We ran DFT-PBEsol on rock-salt MgSe (space group Fm-3m) and found that its volume is 20.2 Å³/atom.
We ran PET-OMAD-S+D3(BJ) (machine-learned potential) on BiSbSe3 (space group R3m, no. 160) and found that its volume is 25.7 Å³/atom.